{"compound": "Ga1 Hf1 V1", "space_group": "P4/nmm", "system": "(100) face, 3.7 Å film", "method": "HSE06 hybrid DFT", "remark": "doubtful: it includes the strain energy of another functional's geometry", "E_surf [J/m^2]": 2.22}